Simulation summary

Zn4P6N12S in I-43m, No. 217 was studied in r2SCAN (on a learned potential's structures, which DFT didn't relax again where its forces were small, with any size correction from that potential's own relaxations), where its activation energy for interstitial copper hopping equals 1.53 eV.